crystal	system	method	remark	m*_opt along a (rigid-band model of the undoped host at the same electron density) [m₀]	optical (conductivity) effective mass of electrons in the b direction (undoped host, RBA, same carrier density) [m₀]	optical (conductivity) effective mass of electrons in the c* direction (undoped host, RBA, same carrier density) [m₀]
monoclinic β polymorph of Ga2O3 (C2/m) with O-site I doping (site fraction 2.78%, dopant density 1.6×10²¹/cm³)	periodic array of neutral dopants, site beside 3 Ga (1 of them tetrahedral), at the undoped r2SCAN lattice, no spin-orbit coupling	TASK on r2SCAN geometries	the same calculation in HSE06 missed its lab check; forms that distort the whole host were lower	0.517	0.482	0.480
β-phase Ga2O3 (C2/m) doped on O sites to H/(H + O) = 1.67 at.% (9.5×10²⁰ H atoms/cm³)	neutral dopant in a periodic supercell, site coordinated by 3 Ga (1 tetrahedral), undoped r2SCAN lattice parameters, C_s site symmetry, without SOC	r2SCAN	the same calculation in HSE06 missed its lab check; another form is close in energy, and other methods may prefer it	0.436	0.424	0.417